DFT results

formula  system  functional  remark  E$_a$ from the adsorbed state [eV]  saddle-point energy relative to the isolated reactants [eV]
SiO$_2$ (amorphous, dried, strained exposed Si, 1.4 free OH/nm²)  reaction GeCl4 → GeCl3* + Cl*, simulation cell cross-section 1.45 nm²  r²SCAN+rVV10  this method missed its lab check on barriers; one patch of a glass that a learned potential made; the slab has a lower form  0.48  -0.09